[r2SCAN + T-matrix and Boltzmann transport] rutile SnO2, Be_Sn, off-site Be, q = -2, direction-averaged, carrier scattering not included (remark: this method missed its lab check on dopants that give free carriers; the defect's scattering is probably a little low): defect concentration at which κ_latt(300 K) is 10% below its defect-free value = 1.2e+19 cm⁻³, defect concentration at which κ_latt(300 K) is 50% below its defect-free value = 1.6e+20 cm⁻³
[HSE06 (partly with r2SCAN force constants) + T-matrix and Boltzmann transport] wurtzite GaN (P6_3mc), Pt_Ga, charge state -1, 2 unpaired electrons, free-carrier scattering neglected, directionally averaged (remark: the same calculation in r2SCAN missed its lab check on dopants that give free carriers; the defect's scattering is probably a little low; leaves out scattering by the defect's spin or reorientation): defect concentration at which κ_latt(300 K) is 10% below its defect-free value = 9e+17 cm⁻³, defect concentration at which κ_latt(300 K) is 50% below its defect-free value = 2.5e+19 cm⁻³
[r2SCAN + T-matrix and Boltzmann transport] cubic GaAs, Au_Ga, charge-neutral, N↑ − N↓ = 2 (remark: this method missed its lab check; leaves out scattering by the defect's spin or reorientation; rough, as its electronic state depends on the k-points; sensitive to a small gap between the defect's levels): defect concentration at which κ_latt(300 K) is 10% below its defect-free value = 1.8e+18 cm⁻³, defect concentration at which κ_latt(300 K) is 50% below its defect-free value = 5.2e+19 cm⁻³
[r2SCAN + T-matrix and Boltzmann transport] cubic BAs (F-43m), Mo_B, neutral charge state with 1 unpaired electron (remark: this method missed its lab check; leaves out scattering by the defect's spin or reorientation; rough, as its electronic state depends on the k-points): defect concentration at which κ_latt(300 K) is 10% below its defect-free value = 4e+17 cm⁻³, defect concentration at which κ_latt(300 K) is 50% below its defect-free value = 4.3e+18 cm⁻³
[r2SCAN + T-matrix and Boltzmann transport] zinc-blende AlP (F-43m), Cr on Al's site, charge +1, 2 unpaired electrons, no free-carrier scattering (remark: this method missed its lab check on dopants that give free carriers; the defect's scattering is probably a little low; leaves out scattering by the defect's spin or reorientation): defect concentration at which κ_latt(300 K) is 10% below its defect-free value = 1.5e+19 cm⁻³, defect concentration at which κ_latt(300 K) is 50% below its defect-free value = 2.1e+20 cm⁻³
[r2SCAN + T-matrix and Boltzmann transport] 2H-AlN, Ti_Al, charge state -1, 2 unpaired electrons, free-carrier scattering neglected, directionally averaged (remark: this method missed its lab check on dopants that give free carriers; the defect's scattering is probably a little low; leaves out scattering by the defect's spin or reorientation): defect concentration at which κ_latt(300 K) is 10% below its defect-free value = 4.5e+18 cm⁻³, defect concentration at which κ_latt(300 K) is 50% below its defect-free value = 7.6e+19 cm⁻³
[r2SCAN + T-matrix and Boltzmann transport] zinc-blende ZnSe (F-43m), Sb on Zn's site, charge +1, no free-carrier scattering (remark: this method missed its lab check on dopants that give free carriers; the defect's scattering is probably a little low): defect concentration at which κ_latt(300 K) is 10% below its defect-free value = 4.4e+18 cm⁻³, defect concentration at which κ_latt(300 K) is 50% below its defect-free value = 1.1e+20 cm⁻³
[PBEsol (partly with r2SCAN force constants) + T-matrix and Boltzmann transport] zinc-blende InAs (F-43m), V on In's site, neutral, 2 unpaired electrons (remark: the same calculation in r2SCAN missed its lab check; leaves out scattering by the defect's spin or reorientation; the host's gap nearly or wholly closes in this functional): defect concentration at which κ_latt(300 K) is 10% below its defect-free value = 2.1e+19 cm⁻³, defect concentration at which κ_latt(300 K) is 50% below its defect-free value = 3.6e+20 cm⁻³
[PBEsol (partly with r2SCAN force constants) + T-matrix and Boltzmann transport] zinc-blende GeSi (F-43m), Cr on Ge's site, ordered model, charge -1, 3 unpaired electrons, no free-carrier scattering (remark: the same calculation in r2SCAN missed its lab check on dopants that give free carriers; leaves out scattering by the defect's spin or reorientation; rough, as its electronic state depends on the k-points; the real, disordered material conducts heat much less well): defect concentration at which κ_latt(300 K) is 10% below its defect-free value = 6.5e+17 cm⁻³, defect concentration at which κ_latt(300 K) is 50% below its defect-free value = 1.5e+19 cm⁻³
[PBEsol (partly with r2SCAN force constants) + T-matrix and Boltzmann transport] MgO (Fm-3m), Ti on Mg's site, charge +1, 1 unpaired electron, no free-carrier scattering (remark: the same calculation in r2SCAN missed its lab check on dopants that give free carriers; the defect's scattering is probably a little low; leaves out scattering by the defect's spin or reorientation; sensitive to a small gap between the defect's levels): defect concentration at which κ_latt(300 K) is 10% below its defect-free value = 8.1e+19 cm⁻³
[HSE06 (partly with r2SCAN force constants) + T-matrix and Boltzmann transport] zinc-blende BP (F-43m), interstitial Ti, charge +1, 3 unpaired electrons, no free-carrier scattering (remark: the same calculation in r2SCAN missed its lab check on dopants that give free carriers; leaves out scattering by the defect's spin or reorientation): defect concentration at which κ_latt(300 K) is 10% below its defect-free value = 3.5e+18 cm⁻³, defect concentration at which κ_latt(300 K) is 50% below its defect-free value = 4.7e+19 cm⁻³
[HSE06 (partly with r2SCAN force constants) + T-matrix and Boltzmann transport] β-Si3N4, Au_i, charge state +1, free-carrier scattering neglected, directionally averaged (remark: the same calculation in r2SCAN missed its lab check on dopants that give free carriers; the defect's scattering is probably a little low; this method makes the pure crystal's conductivity far too high; a defect's relative effect may be much too large): defect concentration at which κ_latt(300 K) is 10% below its defect-free value = 5.9e+18 cm⁻³, defect concentration at which κ_latt(300 K) is 50% below its defect-free value = 1.5e+20 cm⁻³
[HSE06 (partly with r2SCAN force constants) + T-matrix and Boltzmann transport] wurtzite ZnO, C_i, spin-1/2 defect with q = +1, phonon-electron scattering omitted, mean over crystal directions (remark: the same calculation in r2SCAN missed its lab check on dopants that give free carriers; the defect's scattering is probably a little low; leaves out scattering by the defect's spin or reorientation; from a small supercell, whose images affect the defect strongly; rough, as an atom is too loosely held to be harmonic): defect concentration at which κ_latt(300 K) is 10% below its defect-free value = 1.4e+19 cm⁻³, defect concentration at which κ_latt(300 K) is 50% below its defect-free value = 2.3e+20 cm⁻³
[HSE06 (partly with r2SCAN force constants) + T-matrix and Boltzmann transport] 3C-SiC (F-43m), interstitial Mn, charge +2, 5 unpaired electrons, no free-carrier scattering (remark: the same calculation in r2SCAN missed its lab check on dopants that give free carriers; the defect's scattering is probably a little low; leaves out scattering by the defect's spin or reorientation; may not be converged in the phonon mesh): defect concentration at which κ_latt(300 K) is 10% below its defect-free value = 3.6e+18 cm⁻³, defect concentration at which κ_latt(300 K) is 50% below its defect-free value = 5.9e+19 cm⁻³
[r2SCAN + T-matrix and Boltzmann transport] GaInZnO4 (R3m), Au_In, ordered approximant, +2 charged defect, excl. free-carrier scattering, directional avg. (remark: this method missed its lab check on dopants that give free carriers; the defect's scattering is probably a little low; the change in the bonds probably reaches beyond the atoms calculated; the real, disordered material conducts heat much less well): defect concentration at which κ_latt(300 K) is 50% below its defect-free value = 9.4e+20 cm⁻³
[HSE06 (partly with r2SCAN force constants) + T-matrix and Boltzmann transport] bixbyite In2O3 (Ia-3), Ru on In's site, S6-symmetric In site, charge +2, 3 unpaired electrons, no free-carrier scattering (remark: the same calculation in r2SCAN missed its lab check on dopants that give free carriers; the defect's scattering is probably a little low; leaves out scattering by the defect's spin or reorientation; the change in the bonds probably reaches beyond the atoms calculated): defect concentration at which κ_latt(300 K) is 10% below its defect-free value = 1.4e+20 cm⁻³
[PBEsol (partly with r2SCAN force constants) + T-matrix and Boltzmann transport] diamond-cubic Ge (Fd-3m), I_Ge, q = +1, without phonon-carrier scattering (remark: the same calculation in r2SCAN missed its lab check on dopants that give free carriers; rough, as its electronic state depends on the k-points; the host's gap nearly or wholly closes in this functional; the force constants are rough): defect concentration at which κ_latt(300 K) is 10% below its defect-free value = 3.8e+18 cm⁻³, defect concentration at which κ_latt(300 K) is 50% below its defect-free value = 7.5e+19 cm⁻³
[r2SCAN + T-matrix and Boltzmann transport] monoclinic HfO2 (P2_1/c), B_Hf, charge state +3, off-site B (interstitial–vacancy-like), free-carrier scattering neglected, directionally averaged (remark: this method missed its lab check on dopants that give free carriers; the defect's scattering is probably a little low; the host's anharmonic force constants fit less well than usual): defect concentration at which κ_latt(300 K) is 10% below its defect-free value = 2.1e+19 cm⁻³, defect concentration at which κ_latt(300 K) is 50% below its defect-free value = 2.9e+20 cm⁻³
[PBEsol (partly with r2SCAN force constants) + T-matrix and Boltzmann transport] alpha-Ga2O3 (R-3c), interstitial F, charge -1, no free-carrier scattering, averaged over directions (remark: the same calculation in r2SCAN missed its lab check on dopants that give free carriers; the defect's scattering is probably a little low): defect concentration at which κ_latt(300 K) is 10% below its defect-free value = 1.6e+20 cm⁻³
[PBEsol (partly with r2SCAN force constants) + T-matrix and Boltzmann transport] 3C-GaP, C_i, q = +1, S = 1/2, no scattering by free electrons or holes (remark: the same calculation in r2SCAN missed its lab check on dopants that give free carriers; the defect's scattering is probably a little low; leaves out scattering by the defect's spin or reorientation; from a small supercell, whose images affect the defect strongly): defect concentration at which κ_latt(300 K) is 10% below its defect-free value = 1.4e+18 cm⁻³, defect concentration at which κ_latt(300 K) is 50% below its defect-free value = 2.9e+19 cm⁻³